{"compound": "hexagonal PtY3Mg3Si2", "space_group": "P-62m", "method": "GGA-PBEsol", "resistivity at 300 K [μΩ cm]": 44.8}